{"compound": "α-Al2O3", "space_group": "R-3c", "system": "C on Al's site next to a vacancy of Al, charge +2, C1 but nearly C3 symmetry", "method": "r2SCAN", "remark": "the ground state's spin is unsure", "⟨d(C–O)⟩ over 3 O neighbors of the defect C [angstrom]": 1.290, "net spin magnetic moment [μ_B]": 4}